Simulation summary

baddeleyite-type hafnium(IV) oxide, Mo interstitial, total magnetic moment 1 μB for q = +3 and 2 μB for q = +2, metastable configuration at q = +3 / HISS (remark: the host also self-traps holes; such barriers missed their lab check, and real ones can be far lower) / classical capture barrier from the configuration-coordinate curves (hole capture at charge +2): 1.09 eV / Marcus capture barrier (hole capture at charge +2): 1.02 eV